- tetragonal SrMg2Zn2 (I4/mmm): rev-vdW-DF2 computed band gap 0.00 eV
- cubic K2PdH6 (Fm-3m): PET-MAD-S 1.6 (machine-learned potential) ΔHf -0.26 eV atom⁻¹